First-principles data

| Formula | Symmetry | Theory | ΔHf [eV/atom] |
|---|---|---|---|
| intermetallic MgYAgAu | I4/mmm, No. 139 | DFT (r2SCAN) | -0.52 |